* TaVW in Imma, #74: r2SCAN interband imaginary permittivity ε″ at 3 eV 22, interband imaginary permittivity ε″ at 5 eV 14
* LaCoC2 in Amm2: r2SCAN interband imaginary permittivity ε″ at 3 eV 11, interband imaginary permittivity ε″ at 5 eV 6.9
* Cu3Al in P4/mmm: r2SCAN interband imaginary permittivity ε″ at 0.5 eV 27, interband imaginary permittivity ε″ at 0.75 eV 24, interband imaginary permittivity ε″ at 1 eV 26, interband imaginary permittivity ε″ at 1.25 eV 14, interband imaginary permittivity ε″ at 1.5 eV 9.1, interband imaginary permittivity ε″ at 2 eV 4.7
* Y6C2S in C2/m, #12: r2SCAN interband imaginary permittivity ε″ at 3 eV 6.7, interband imaginary permittivity ε″ at 5 eV 5.0